DFT results

| Crystal | Symmetry | Method | Shear modulus (Hill average) [GPa] | Young's modulus (Hill average) [GPa] | Elastic constant C11 [GPa] | Elastic constant C12 [GPa] | Elastic constant C13 [GPa] | Elastic constant C33 [GPa] |
|---|---|---|---|---|---|---|---|---|
| rhombohedral IrRuNi6Ge2Si6 | R3 | SevenNet-l3i5 (machine-learned potential) | 32.91 | 92.15 | 201.9 | 138.8 | 127.3 | 193.9 |
| Fr2MgF4 | I4/mmm | PET-MAD-S 1.6 (machine-learned potential) | 9.13 | 22.29 | 66.55 | 27.84 | 8.63 | 2.56 |